Calculated properties

compound  case  method  remark  result
Ru(0001), with a quarter layer of O in hcp hollows (2×2)  C atom (in C5H5Ru; bonded to H, 2 C and Ru; one of 5 alike) of the adsorbed product of the step RuCp2 → Ru(C5H5)* + C5H5*, coverage 0.99 per nm²  PBEsol ΔSCF on r2SCAN+rVV10 geometries  its lab check passed, but had no case like this; the product may have lower forms  Fermi-referenced C 1s XPS binding energy calibrated to a single measured peak 284.60 eV
OH-terminated amorphous SiO<sub>2</sub> (4.1 OH nm⁻²)  C atom (in a molecule with no bond to the surface; bonded to 3 H and C; 0.7 Å below the adsorbate-free surface's top heavy atom; one of 2 alike) of intact adsorbed (3-aminopropyl)triethoxysilane, adsorbed at a surface density of 0.69 × 10¹⁴ per cm²  PBEsol ΔSCF on r2SCAN+rVV10 geometries  its lab check passed, but had no case like this; one small patch, and a learned potential made the glass; the surface is metastable, as it has a lower form  carbon 1s ionisation energy referred to the adsorbate-free surface's vacuum level after calibration against a single measured line 290.13 eV
bare, unpassivated (110) RuAl  C atom (bonded to 2 H and 2 C) of intact adsorbed (2,4-dimethylpentadienyl)(ethylcyclopentadienyl)ruthenium, adsorbed at a surface density of 1.00 × 10¹⁴ per cm²  r2SCAN ΔSCF on r2SCAN+rVV10 geometries  its lab check passed, but had no case like this; partly dissociated, with a bond stretched by over 18%  Fermi-referenced C 1s XPS binding energy calibrated to a single measured peak 284.88 eV
hydroxylated (-111) surface of monoclinic HfO<sub>2</sub> with 2.3 terminal and 2.3 bridging OH groups per nm²  C atom (in C2H7OSi; bonded to 3 H and Si; one of 2 alike) of the adsorbed product of the step O-SiMe2(NMe2)* + H2O → O-SiMe2(OH)* + HNMe2 (earlier: SiMe2(NMe2)2 binds at O-H and loses NMe2 as HNMe2), adsorbed at a surface density of 0.76 × 10¹⁴ per cm²  r2SCAN ΔSCF on r2SCAN+rVV10 geometries  its lab check passed, but had no case like this; the product may have lower forms  carbon 1s ionisation energy referred to the adsorbate-free surface's vacuum level after calibration against a single measured line 289.31 eV
Mo(110), with half a layer of O in threefold hollows (2×1)  C atom (bonded to 3 F and C; one of 2 alike) of intact adsorbed hexafluoroacetylacetone (enol), coverage 0.89 per nm²  r2SCAN ΔSCF on r2SCAN+rVV10 geometries  its lab check passed, but had no case like this; at best metastable, as a reacted form is lower  Fermi-referenced C 1s XPS binding energy calibrated to a single measured peak 291.69 eV
OH-terminated amorphous Al<sub>2</sub>O<sub>3</sub> (7.2 OH nm⁻²)  C atom (in C3H7Cl2Si; bonded to 2 H and 2 C) of reacted Si(nPr)Cl3 (split into C3H7Cl2Si (on O) and Cl (with no bond to the surface)), adsorbed at a surface density of 0.90 × 10¹⁴ per cm²  HSE06 ΔSCF on r2SCAN+rVV10 geometries  its lab check passed, but had no case like this; one small patch, and a learned potential made the glass; the surface is metastable, as it has a lower form; other products may be lower  carbon 1s ionisation energy referred to the adsorbate-free surface's vacuum level after calibration against a single measured line 290.09 eV
(111)-oriented TiN with O on every N site of the next growth layer and H attached to one of every three such O atoms  C atom (bonded to O and 2 C, and to Ti of the surface) of intact adsorbed hexafluoroacetylacetone (enol), adsorbed at a surface density of 1.08 × 10¹⁴ per cm²  r2SCAN ΔSCF on r2SCAN+rVV10 geometries  its lab check passed, but had no case like this; an idealized termination; a bond of the surface opens  Fermi-referenced C 1s XPS binding energy calibrated to a single measured peak 285.67 eV